DFT results

According to r2SCAN+rVV10, the band of the Hf-O stretch of OH bonded to Hf (mixed with the bend of OH bonded to Hf; the lower in wavenumber of 2 such; one mode per cell) at the reacting site before the step O-Hf(C5H5)(OH)2* + H2O → O-Hf(OH)3* + CpH (earlier: HfCp(NMe2)3 binds at O-H and loses NMe2 as HNMe2, then H2O replaces the grafted group's NMe2 with OH, releasing HNMe2 (twice)) on (101)-oriented alpha-cristobalite SiO<sub>2</sub> with 4.9 Q3 Si-OH surface sites per nm² (simulation cell of 1.6 nm²) has an avg. bond length (stretching bonds) of 1.978 angstrom and a bond-parallel Cartesian force constant k<sub>∥</sub> between the two bonded atoms of 18.0 eV/Å².